DFT results

crystal  case  functional  remark  ⁷¹Ga quadrupolar coupling constant C_Q [MHz]
low-density amorphous InGaZnO4 (4.75 g/cm³)  Ga atom (bonded to 4 O at 1.78 to 1.86 Å), defect-free quenched configuration #3  LAK on r²SCAN geometries  such values missed their lab check; a learned potential made the glass  -13.1